[rev-vdW-DF2] Cr substitutional at the Mo site of freestanding single-layer 2H-MoSe2: most stable charge with Fermi level in mid gap = 0.00 e
[r2SCAN+rVV10] Nb_Mo–V_S complex in free-standing monolayer 2H-MoS2: most stable charge with Fermi level in mid gap = -1 e
[rev-vdW-DF2] extra In atom at an interstitial site inside free-standing monolayer InSe: most stable charge with Fermi level in mid gap = 1 e
[HSE06 hybrid DFT] Fe substitutional at the Se site of freestanding single-layer 2H-WSe2: most stable charge with Fermi level in mid gap = 0.00 e, highest stable charge = 1 e, lowest stable charge = -1 e
[dielectric-dependent range-separated hybrid r2SCAN] Au adatom on a freestanding 2H-MoTe2 monolayer (remark: a further charge may be stable): most stable charge with Fermi level in mid gap = 0.00 e, highest stable charge = 1 e, lowest stable charge = -1 e
[r2SCAN+rVV10] an adatom of Na on free-standing monolayer 2H-WS2: most stable charge with Fermi level in mid gap = 1 e
[dielectric-dependent range-separated hybrid r2SCAN] Sn on B's site beside a vacancy of N in free-standing monolayer h-BN: most stable charge with Fermi level in mid gap = 0.00 e, highest stable charge = 1 e, lowest stable charge = -1 e
[rev-vdW-DF2] vacancy of Se in free-standing monolayer MoSSe (Janus 2H): most stable charge with Fermi level in mid gap = 0.00 e
[r2SCAN+rVV10] palladium adatom on free-standing single-layer 1T-PtSe2: most stable charge with Fermi level in mid gap = 0.00 e
[r2SCAN+rVV10] antimony adatom on a single layer of GaS in vacuum, with no substrate: most stable charge with Fermi level in mid gap = 0.00 e
[r2SCAN+rVV10] S on P's site in free-standing monolayer phosphorene: most stable charge with Fermi level in mid gap = 0.00 e